| Formula | Space group | Method | Saturation magnetic polarisation J$_s$ [T] |
|---|---|---|---|
| NaVCl$_4$ | #15 | r2SCAN+U+rVV10 | 0.16 |